amorphous InGaZnO4, H atom (of a hydroxyl; nearest O at 0.989 and 1.69 Å; its O has Zn at 2.02 Å (which has 5 O), Zn at 2.14 Å (4 O), In at 2.40 Å (6 O)) at interstitial H (charge -1; as a hydroxyl; nearest metals Zn at 2.4 Å, Zn at 2.4 Å, Zn at 2.5 Å, In at 2.7 Å and Ga at 2.8 Å) by LAK on r2SCAN geometries (remark: such values missed their lab check, which had only other elements; a learned potential made the glass; metals trap two of the electrons, and in HSE06 such forms are almost never as stable as charge +1; includes a lasting rearrangement of the glass) → C_Q(²H) 0.216 MHz, quadrupolar asymmetry 0.04